First-principles data

Calculations on a C atom (bonded to 3 H and Si; one of 2 alike) of intact adsorbed SiMe2(NMe2)2 on pristine β-Si3N4(0001) (adsorbate coverage of 0.67 per nm²) with PBEsol ΔSCF on r²SCAN+rVV10 geometries (remark: its lab check passed, but had no case like this; the surface is metastable, as it has a lower form; at best metastable, as a reacted form is lower) yield an EB(C 1s) (adsorbate-free surface E_vac = 0, calibrated to one experimental line) of 290.35 eV.
With RPBE ΔSCF on r²SCAN+rVV10 geometries, we obtain for a C atom (in C8H20N2Si; bonded to 3 H and C; 3.1 Å above the adsorbate-free surface's top heavy atom; one of 2 alike) of reacted SiH2(NEt2)2 (split into C8H21N2Si (on Mo) and H (on Mo)) on clean Mo(110) (adsorbate coverage of 0.65 per nm²) (remark: its lab check passed, but had no case like this; other products may be lower) a C 1s core-level binding energy relative to EF (calibrated against one experimental peak) of 284.67 eV.
Calculations on a C atom (in C2H3O2; bonded to 3 H and C) of the adsorbed product of the step OH* + AcOH → OAc* + H2O on hydroxylated bixbyite In2O3(111), with 3.4 bridging OH per nm² (coverage 0.56 per nm²) with HSE06 ΔSCF on r²SCAN+rVV10 geometries (remark: the product may have lower forms) yield an EB(C 1s) (adsorbate-free surface E_vac = 0, calibrated to one experimental line) of 289.90 eV.
Calculations on a C atom (in C2H5; bonded to 3 H and C) of reacted GaEt3 (split into C4H10ClGa (with Cl from the slab, on Cl) and C2H5 (on Ge)) on Si0.5Ge0.5(100)-2×1 with 1 ML of Cl (one on every dimer atom) (adsorbate coverage of 0.82 per nm²) with PBEsol ΔSCF on r²SCAN+rVV10 geometries (remark: its lab check passed, but had no case like this; one random arrangement of the alloy; other products may be lower) yield an EB(C 1s) (adsorbate-free surface E_vac = 0, calibrated to one experimental line) of 289.70 eV.